According to PBEsol on r²SCAN geometries, interstitial O (2.0 Å into the amorphous HfO2 from the electrode's outer plane; nearest its centre are O at 0.0 Å, Ti at 2.0 Å and Hf at 2.1 Å) in a stack of pair of (001) TiN electrodes separated by amorphous HfO2 and amorphous SiO2 (stack enriched in O by 1.7 atoms/nm²) (remark: atoms' shifts narrowly missed their lab check; one small model of the interface; includes a wider rearrangement of the stack; atoms move off their sites) has an initial-state Ti 2p binding energy shift due to the defect, for a single atom 2.0 Å from the defect centre of 0.41 eV, an initial-state Hf 4f core-electron binding energy shift (ΔCEBE) induced by the defect on one atom lying 2.1 Å from its centre, the lower in value of 2 classes at that radius of -0.25 eV, an initial-state ΔBE(Hf 4f) due to the defect (single atom, higher ΔBE of 2 site types 2.1 Å from defect center) of 0.11 eV, an initial-state O 1s binding energy shift due to the defect, for a single atom 2.6 Å from the defect centre of -0.22 eV, an initial-state N 1s binding energy shift due to the defect, for a single atom 2.7 Å from the defect centre of -0.43 eV and an initial-state N 1s binding energy shift due to the defect, for a single atom 2.8 Å from the defect centre of -0.12 eV. At the PBEsol on r²SCAN geometries level, interstitial O (1.7 Å into the amorphous HfO2 from the electrode's outer plane; nearest its centre are O at 0.0 Å, Ti at 1.9 Å and Hf at 2.0 Å) in a stack of TiN(001)/a-HfO2/TiN(001) stack (remark: atoms' shifts narrowly missed their lab check; one small model of the interface; the stack has a lower, rebuilt form; includes a wider rearrangement of the stack; atoms move off their sites) shows an initial-state Ti 2p binding energy shift due to the defect, for a single atom 1.9 Å from the defect centre of -0.04 eV, an initial-state Hf 4f core-electron binding energy shift (ΔCEBE) induced by the defect on one atom lying 2.0 Å from its centre, the lower in value of 2 classes at that radius of 0.19 eV, an initial-state ΔBE(Hf 4f) due to the defect (single atom, higher ΔBE of 2 site types 2.0 Å from defect center) of 0.55 eV, an initial-state O 1s binding energy shift due to the defect, for a single atom 2.3 Å from the defect centre of -0.74 eV, an initial-state N 1s binding energy shift due to the defect, for a single atom 2.6 Å from the defect centre of -0.16 eV and an initial-state N 1s binding energy shift due to the defect, for a single atom 2.7 Å from the defect centre of -0.40 eV.